Computed values

Task: estimate the LDA result for orthorhombic titanium niobium oxide TiNbO₄ (100) [Imm2, No. 44] (3.9 Å film).
Answer: vacuum work function 3.90 eV

Task: estimate the r2SCAN result for orthorhombic zirconium nickel germanide ZrNiGe₂ (100) [Pmn2₁, No. 31] (3.9 Å film).
Answer: vacuum work function 4.48 eV